First-principles data

crystal, symmetry, case, method, remark, E_f [eV]
Mg1 Se2 Zn1, "P3m1, #156", "V_Zn×, 36-atom supercell, elemental reference states", DFT-r2SCAN, doubtful: it includes the strain energy of another functional's geometry, 4.03